Simulation summary

Within DFT-HSE06, a (10$\bar{1}$0)-oriented SrPtZn surface in P$\bar{6}$2m, no. 189 (18.8 Å thick film) is found to have a mean density of states in a window of roughly ±0.2 eV centred on E$_F$ of 0.256 states/eV per atom.
a (0 1 0)-oriented CaAg$_3$Ga$_3$ surface in P2$_1$/m, no. 11 (6.5 Å thick film) was studied in DFT-PBEsol, where its mean density of states in a window of roughly ±0.2 eV centred on E$_F$ equals 0.389 states/eV per atom.
Within DFT-r2SCAN, the (110) surface of Y2HfN3 in I4/mmm (9.5 Å film) is found to have a mean density of states in a window of roughly ±0.2 eV centred on E$_F$ of 0.192 states/eV per atom.
Within TM, a (10$\bar{1}$0)-oriented Ba$_2$Ag surface in P$\bar{3}$m1, no. 164 (8.2 Å thick film) is found to have a mean density of states in a window of roughly ±0.2 eV centred on E$_F$ of 1.215 states/eV per atom.
a (10$\bar{1}$0)-oriented Mg$_2$Ge surface in P$\bar{6}$2m, no. 189 (12.3 Å thick film) was studied in rVV10, where its mean density of states in a window of roughly ±0.2 eV centred on E$_F$ equals 0.265 states/eV per atom.
AuAg2 in Immm was studied in DFT-PBEsol, where its mean density of states in a window of roughly ±0.2 eV centred on E$_F$ equals 0.258 states/eV per atom and its Fermi velocity averaged over the Fermi surface equals 11.88 10⁵ m/s.
a (1 0 0)-oriented WRhPtNi surface in I$\bar{4}$m2, no. 119 (3.8 Å thick film) was studied in vdW-DF, where its mean density of states in a window of roughly ±0.2 eV centred on E$_F$ equals 1.185 states/eV per atom.
Within DFT-HSE06, the (100) surface of V5Al2 in C2/m (9.1 Å film) is found to have a mean density of states in a window of roughly ±0.2 eV centred on E$_F$ of 0.556 states/eV per atom.
A (010) surface slab of Ca$_2$AlSi (film thickness ~11 Å, plane indexed on the ordered lattice, Sr replacing the outermost Ca atoms) was studied in DFT (LDA), where its mean density of states in a window of roughly ±0.2 eV centred on E$_F$ equals 0.503 states/eV per atom.
Within DFT-HSE06, the (110) surface of Pt4Ni4Ga in I4/mmm (11.1 Å film) (remark: doubtful: the cells may be in different spin or electronic states, so their differences needn't come from the stated change) is found to have a mean density of states in a window of roughly ±0.2 eV centred on E$_F$ of 0.335 states/eV per atom, a degree of spin polarisation around E$_F$ of -22.26 % and a max. atomic spin moment m$_s$ of 1.262 μ_B.
Within DFT-PBEsol, Au2Al in I41/amd is found to have a mean density of states in a window of roughly ±0.2 eV centred on E$_F$ of 0.307 states/eV per atom.
Within DFT-HSE06, a (10$\bar{1}$0)-oriented BaPdAg$_2$Ga$_4$ surface in R$\bar{3}$m, no. 166 (3.8 Å thick film) (remark: doubtful) is found to have a mean density of states in a window of roughly ±0.2 eV centred on E$_F$ of 0.337 states/eV per atom.
Mg$_4$ZnGa in P4/mmm, no. 123 was studied in DFT-PBEsol, where its mean density of states in a window of roughly ±0.2 eV centred on E$_F$ equals 0.389 states/eV per atom.
Within DFT-HSE06, a (11$\bar{2}$0) surface slab of Ti$_2$InN (film thickness ~9 Å, plane indexed on the ordered lattice, Sc replacing the outermost In atoms) is found to have a mean density of states in a window of roughly ±0.2 eV centred on E$_F$ of 0.351 states/eV per atom, a degree of spin polarisation around E$_F$ of 8.64 % and a max. atomic spin moment m$_s$ of 0.692 μ_B.
Within DFT-PBEsol, a (1 0 1)-oriented EuFe$_2$P$_2$ surface in I4/mmm, no. 139 (10.6 Å thick film) is found to have a mean density of states in a window of roughly ±0.2 eV centred on E$_F$ of 1.216 states/eV per atom, a degree of spin polarisation around E$_F$ of 39.06 % and a max. atomic spin moment m$_s$ of 6.675 μ_B.
The (101) surface of VWSn in I4/mmm (12.5 Å film) was studied in DFT-r2SCAN, where its mean density of states in a window of roughly ±0.2 eV centred on E$_F$ equals 0.852 states/eV per atom.